Calculations on a neutral Sn-on-Sr antisite in SrCu2SnSb2 (space group P-3m1) (24-atom cell, from the pure elements) with r2SCAN meta-GGA yield a formation energy E_f of 3.13 eV.
With HSE06 hybrid DFT, we obtain for tetragonal barium aluminum sulfide BaAl2S4(1 0 0) (space group P4/nbm) (15.3 Å slab) an electron affinity χ of 2.37 eV.
With r2SCAN meta-GGA, we obtain for monoclinic CoNi2Sn4 intermetallic (space group C2/m) a N(E) within ~0.2 eV of EF of 0.520 states/eV per atom.
With HSE06 hybrid DFT, we obtain for Na substituting for Ca (8-fold site) in Ca3Ir2Si4 (space group C2/m) (1 in 9) a substitutional energy of 1.26 eV.
With HLE17, we obtain for Ge substituting for C (next to 1 Mo and 3 Si) in WMoSi3C5 (space group R3m) (1 in 20) (remark: doubtful: the average over energy may be far from the value at the Fermi level itself, and can even change the other way) a N(E) within ~0.4 eV of EF of 0.413 states/eV per atom.
With vdW-DF3-opt1, we obtain for a neutral vacant antimony site in hexagonal Sc6Sb2P (space group P-62m) (27-atom supercell, referenced to the pure elements) (remark: doubtful: it includes the strain energy of another functional's geometry) a formation energy E_f of 3.96 eV.
With SCAN+rVV10, we obtain for a barium substitutional on rubidium in orthorhombic rubidium telluride RbTe (space group Pbam) (1 out of 16) (remark: doubtful: it includes the strain energy of another functional's geometry) a substitutional energy of -0.74 eV.
Calculations on the (1 1 0) facet of tetragonal Mg5AgIn4 intermetallic (space group P4/mmm) (4.6 Å slab) with HSE06 hybrid DFT (remark: doubtful) yield an electron work function of 3.87 eV.